HfSi2N4 (I-42d) by HSE06@PBE -> theoretical E_g^dir 4.571 eV
YScN2 (C2/m) by PBEsol -> minimum optical phonon frequency ω_min at the Γ point (imaginary modes negative) 106.1 cm-1
Hf2NbN3 (P-3m1), +4.5% [0001] uniaxial strain by PBE (remark: doubtful) -> strain energy per atom 21.77 meV/atom
Hf2Zr3N5 (R-3m) by PET-OMAD-S (machine-learned potential) -> minimum optical phonon frequency ω_min at the Γ point (imaginary modes negative) 84.07 cm-1